DFT results

Sc4In3N7 (space group C2/m); r²SCAN+D3(BJ); theoretical smallest direct gap 1.301 eV
ZnCdMgO₃ (space group P3m1, No. 156); GGA-PBEsol; volume 13 Å³ per atom